* Sn3Ge5S8 [Cm], Cm order with 25% unlike pairs: MACE-MPA-0 (machine-learned potential) V/N 22.7 Å3/atom